K at an Ru site in a-Ru70Ta30, site-averaged | RPBE on r2SCAN geometries (remark: the same calculation in r2SCAN missed its lab check; a learned potential made the glass; some hops differ from the host atom's; only 1 site gave a value; sites were chosen for an easy hop of the host's atom) | E_a(vacancy hop) − E_a(Ru self-hop), from barrier difference minus vacancy binding: -3.05 eV
m-HfO2, defect pair of F on the O site and Lu on the Hf site, O site surrounded by 3 Hf atoms averaging 2.08 Å away, m_tot(q = 0) = 0 μB, m_tot(q = -1) = 1 μB | r2SCAN (remark: depends on the cell's size; one charge would lose its carrier to a band) | mass-weighted atomic displacement between the relaxed 0 and -1 charge states: 1.98 amu^½ Å | maximum atomic displacement between charge states 0 and -1: 0.17 angstrom
α-Al2O3 in R-3c, C on O's site next to Ca on Al's site, charge -1, spin 1, about C1 symmetry, nucleus: Al with 5 O at 1.86 to 2.01 Å and 1 C at 1.94 Å, 1.94 Å from the atom with the most spin | DD-PBE0 on HSE06 geometries | ²⁷Al C_Q: -9.73 MHz | Voronoi spin population of the atom: 0.053 electrons
bilayer of a-SiO2 on top of a-InGaZnO4, O atom (bonded to 1 Si at 1.65 Å and 2 In at 2.15 to 2.18 Å; 3.9 Å from the defect's centre; 1.5 Å into the amorphous SiO2 from the interface) at an O vacancy with added H (charge +3; 1.8 Å into the amorphous InGaZnO4 from the interface) in a stack | r2SCAN ΔSCF on HSE06 geometries (remark: atoms' shifts narrowly missed their lab check; one small model of the interface; includes a wider rearrangement of the stack; atoms move off their sites; the passivant doesn't stay bonded at the defect; a lower structure may be missing) | O 1s CLS vs. the same atom with the defect absent: 1.13 eV
indium gallium oxide (amorphous, 2 In per 1 Ga), H atom (neighbours Ga at 1.60 Å (which has 3 O), Ga at 2.05 Å (4 O); nearest O at 2.52 and 2.68 Å) at an O vacancy holding one H (charge 0; as H on metal; the missing O was bonded to 2 In and 2 Ga; nearest metals Ga at 1.9 Å, Ga at 2.1 Å, In at 2.2 Å, In at 2.6 Å and Ga at 3.4 Å) | r2SCAN (remark: not checked against measurements; a learned potential made the glass; the structure isn't a minimum in HSE06; it may ionize in a larger cell; this form is never the stable one in HSE06) | ¹H isotropic hyperfine coupling constant: 32.9 MHz | ¹H A-tensor principal value (smallest by absolute value): 26.0 MHz | A_mid(¹H) (hyperfine principal value of intermediate magnitude): 26.8 MHz | ¹H A-tensor principal value (largest by absolute value): 45.7 MHz
the reaction SiH2Cl2* → SiH2Cl* + Cl* on Si-terminated Mo3Si(110) precovered with 17.7 Mo per nm², 1.35 nm² cell | harmonic transition-state theory on r2SCAN+rVV10//rev-vdW-DF2 (remark: the same calculation in rev-vdW-DF2 missed its lab check on clean surfaces' barriers; may be too fast, as any rise to the separated fragments isn't counted; a reactant or product has no intact minimum; further bonds break past the saddle) | log10 of the reactive sticking coefficient at 300 °C: 0.0
atomic C on the Si/Ti-terminated TiSi(210) surface, axes b < c < a, 1.0 C atoms/nm², most stable site | rev-vdW-DF2 | Δr_max (host atoms): 0.83 angstrom | deformation energy E_def of the host lattice: 1.45 eV
sphalerite (ZnS), defect pair of Ag on the Zn site and Al on the Zn site, energetically preferred configuration in each charge state | DD-r2SCAN (remark: not checked against measurements) | algebraically smallest eigenvalue of P_ij, the elastic dipole tensor, in the 0 charge state (positive if the crystal expands): 3.6 eV | middle principal value of the elastic dipole tensor P_ij at q = 0 (positive = expands the crystal): 3.8 eV | P_1 in the 0 charge state (elastic dipole principal values ordered P_1 ≥ P_2 ≥ P_3, positive for dilatation of the crystal): 4.0 eV
indium gallium oxide (amorphous, 1 In per 2 Ga), O atom (neighbours Ga at 1.77 Å (which has 4 O), In at 2.01 Å (5 O)), pristine structure from quench run 4, 1 eV line broadening, absolute energy scale set by the measured peak of ZnO | r2SCAN with a full core hole (remark: such values missed their lab check; a learned potential made the glass) | O K-edge absorption onset at a cross section of 0.25 Mb: 530.62 eV | centre of gravity of the oxygen K-edge X-ray absorption spectrum over 528–548 eV: 538.10 eV | O K-edge XAS peak position (1st of 3 peaks): 534.8 eV | O K-edge XAS peak position (peak 2 of 3): 537.7 eV | energy of the 3rd of 3 absorption maxima at the oxygen K edge: 540.7 eV
(0001) surface of AlN with three quarters of the outermost aluminum atoms bonded to OH and the remainder to H2O, band of the torsion of OH bonded to Al (mixed with the torsion of OH2 bonded to Al; one mode per cell), 1.0 nm² surface cell | r2SCAN+rVV10 (remark: not checked against measurements; the slab has an unscreened polarization field; noisy force constants) | IR intensity per cell with the field normal to the surface: 1.9 km/mol
Lu-doped polar orthorhombic Hf0.5Zr0.5O2 (Pca2₁) with Lu on 6.25% of cation sites and charge-compensating vacancies on 1.56% of O sites, film orientation (001), biaxial strain +2%, one Hf15Zr15Lu2O63 SQS, switching path: uniform, polar ↔ spacer layer swap | r2SCAN+rVV10 | volume per cation at the transition state: 34.89 Å^3 | theoretical band gap E_g (at the transition state): 3.90 eV
diamond cubic Si in #227, defect pair of a substitutional Se impurity and a substitutional Zn impurity, total magnetic moment 1 μB for q = +1 and 0 μB for q = 0 | HSE06 (remark: from an extrapolated curve; such values missed their lab check) | E_rel (q = +1, from the q = 0 geometry): 0.11 eV | Huang–Rhys factor on the q = +1 potential energy surface, starting from the q = 0 structure: 4.8